Simulation summary

When amorphous Ti₄₂C₁₇N₄₁ with one added Pd atom (atom relaxed after insertion at the largest voids, unweighted mean over sites) is calculated with r2SCAN (remark: a learned potential made the glass), the net atomic charge of Pd at its resting site from Bader analysis is 0.00 e, the volume of the Bader basin of Pd at its resting site is 17.9 Å3, the m_Pd at the local minimum is 0.0 μB and the first-neighbour distance of the Pd atom at its local energy minimum is 2.07 Å.

When Pd on Re's site at the I2 stacking fault on (0001) in Re [P63/mmc] is calculated with r2SCAN, the Bader charge on Pd at the site closest to the fault plane is -0.49 e, the shortest interatomic distance from Pd at the site adjacent to the fault plane (closest site) is 2.748 Å, the Bader charge of Pd far from the fault is -0.52 e, the nearest-neighbor distance of Pd far from the fault is 2.733 Å and the relaxation volume far from the fault is -0.6 Å3.

We ran r2SCAN+rVV10 on one Pd atom on substrate-free monolayer 1H-MoSe₂ with a Mo-centred vacancy complex that includes all six Se neighbours, three from each face (in its adsorbed configuration) and found that its q_Bader(Pd) is -0.42 e, its Hirshfeld atomic spin moment, Pd is 0.00 μB, its spin moment of the whole cell (N↑ − N↓) is 0 μB, its shortest Pd–Se distance d_min is 2.44 Å and its shortest Pd–Mo distance d_min is 2.51 Å.

When amorphous Ta₂N with one added Pd atom (atom relaxed after insertion at the largest voids, unweighted mean over sites) is calculated with r2SCAN (remark: a learned potential made the glass), the Pd Bader charge in the transition state for the lowest-barrier migration hop is -1.18 e, the QTAIM atomic volume of Pd at the saddle point of the hop with the smallest migration barrier is 20.3 Å3, the local magnetic moment of Pd at the transition state of the lowest-barrier jump is 0.0 μB and the nearest-neighbor distance of Pd at the saddle point of the lowest-barrier hop is 2.40 Å.